{"compound": "SiMe3(NHSiMe3) adsorbed on bare Co(0001)", "system": "0.68 intact molecules per nm²", "method": "r2SCAN+rVV10", "remark": "at best metastable, as a reacted form is lower in r2SCAN+rVV10", "shortest H_ads–Co_surf bond distance [Å]": 2.01, "largest adsorption-induced change in C-H bond length [Å]": 0.021, "largest adsorption-induced change in Si-C bond length [Å]": 0.014}